At the PBEsol on HSE06 bands + SOC level, rhombohedral KYS₂ (No. 166) shows an isotropically averaged electron mobility μ_e at room temperature of 35.23 cm²/(V s), a μ_n (⊥ c, T = 300 K) of 38.83 cm²/(V s) and a c-axis electron mobility μ_n (300 K) of 28.04 cm²/(V s).
At the PBEsol on HSE06 bands + SOC level, MgZnO2 (P3m1) (+0.75% biaxial strain in the (0001) plane) shows an isotropically averaged electron mobility μ_e at room temperature of 176.8 cm²/(V s), an average electron mobility in the strained plane at room temperature of 202.4 cm²/(V s) and an electron drift mobility at room temperature, perpendicular to the strain plane of 125.5 cm²/(V s).
According to PBEsol on HSE06 bands + SOC, tetragonal Ga₂AlN₃ (No. 119) has an isotropically averaged electron mobility μ_e at room temperature of 1218 cm²/(V s), a μ_n (⊥ c, T = 300 K) of 1212 cm²/(V s), a c-axis electron mobility μ_n (300 K) of 1230 cm²/(V s), an orientation-averaged mobility of holes at room temperature of 68.96 cm²/(V s), a μ_h,ab (300 K) of 72.74 cm²/(V s) and a μ_h,c (300 K) of 61.40 cm²/(V s).
At the PBEsol on HSE06 bands + SOC level, orthorhombic SnHfO₄ (No. 65) shows an isotropically averaged electron mobility μ_e at room temperature of 178.7 cm²/(V s).
At the PBEsol on HSE06 bands + SOC level, tetragonal ordered Cd₀.₅Zn₀.₅Se (No. 115) (-1% uniaxial strain along [001]) shows an isotropically averaged electron mobility μ_e at room temperature of 750.6 cm²/(V s), a longitudinal electron mobility (parallel to stress, 300 K) of 730.9 cm²/(V s), a mean electron mobility transverse to the applied stress at room temperature of 760.5 cm²/(V s), an orientation-averaged mobility of holes at room temperature of 63.48 cm²/(V s), a μ_p (∥ stress, 300 K) of 52.01 cm²/(V s) and a μ_p (⊥ stress, avg., 300 K) of 69.21 cm²/(V s).
According to PBEsol on HSE06 bands + SOC, cadmium telluride (-1.2% biaxial strain in the (001) plane) has an isotropically averaged electron mobility μ_e at room temperature of 1324 cm²/(V s), an average electron mobility in the strained plane at room temperature of 1326 cm²/(V s), an electron drift mobility at room temperature, perpendicular to the strain plane of 1319 cm²/(V s), an orientation-averaged mobility of holes at room temperature of 126.9 cm²/(V s), a 300 K average hole mobility in the plane of the applied strain of 137.8 cm²/(V s) and a hole mobility perpendicular to the strained plane at room temperature of 105.3 cm²/(V s). As measured, unstrained CdTe (F-43m) has an electron mobility of 1050 cm²/(V s) (300 K, low field) and a hole mobility of 100 cm²/(V s) (maximum value).
According to PBEsol on HSE06 bands + SOC, rhombohedral ordered In₀.₅Al₀.₅N (No. 166) (+2.25% shear strain between [1-100] and [0001]) has an isotropically averaged electron mobility μ_e at room temperature of 638.7 cm²/(V s) and an orientation-averaged mobility of holes at room temperature of 82.77 cm²/(V s).
According to PBEsol on HSE06 bands + SOC, rhombohedral TiSiC₂ (No. 160) has an isotropically averaged electron mobility μ_e at room temperature of 63.89 cm²/(V s), a μ_n (⊥ c, T = 300 K) of 67.20 cm²/(V s), a c-axis electron mobility μ_n (300 K) of 57.26 cm²/(V s), an orientation-averaged mobility of holes at room temperature of 45.69 cm²/(V s), a μ_h,ab (300 K) of 30.45 cm²/(V s) and a μ_h,c (300 K) of 76.16 cm²/(V s).
According to PBEsol on HSE06 bands + SOC, tetragonal GaB₂N₂P (No. 119) has an isotropically averaged electron mobility μ_e at room temperature of 238.4 cm²/(V s), a μ_n (⊥ c, T = 300 K) of 344.4 cm²/(V s), a c-axis electron mobility μ_n (300 K) of 26.40 cm²/(V s), an orientation-averaged mobility of holes at room temperature of 223.9 cm²/(V s), a μ_h,ab (300 K) of 264.9 cm²/(V s) and a μ_h,c (300 K) of 141.9 cm²/(V s).
According to PBEsol on HSE06 bands + SOC, rock salt barium selenide (-1.5% biaxial strain in the (001) plane) has an isotropically averaged electron mobility μ_e at room temperature of 44.25 cm²/(V s), an average electron mobility in the strained plane at room temperature of 44.52 cm²/(V s) and an electron drift mobility at room temperature, perpendicular to the strain plane of 43.70 cm²/(V s).
At the PBEsol on HSE06 bands + SOC level, GaAl2N3 (I4/mmm) shows an isotropically averaged electron mobility μ_e at room temperature of 314.4 cm²/(V s), a μ_n (⊥ c, T = 300 K) of 343.1 cm²/(V s), a c-axis electron mobility μ_n (300 K) of 257.1 cm²/(V s), an average electron mobility in the strained plane at room temperature of 300.1 cm²/(V s), an electron drift mobility at room temperature, perpendicular to the strain plane of 343.1 cm²/(V s) and an orientation-averaged mobility of holes at room temperature of 137.0 cm²/(V s).
At the PBEsol on HSE06 bands + SOC level, InAl2BN4 (P-42m) shows an isotropically averaged electron mobility μ_e at room temperature of 763.2 cm²/(V s), a μ_n (⊥ c, T = 300 K) of 860.9 cm²/(V s), a c-axis electron mobility μ_n (300 K) of 567.8 cm²/(V s), a longitudinal electron mobility (parallel to stress, 300 K) of 567.8 cm²/(V s), a mean electron mobility transverse to the applied stress at room temperature of 860.9 cm²/(V s) and an orientation-averaged mobility of holes at room temperature of 195.0 cm²/(V s).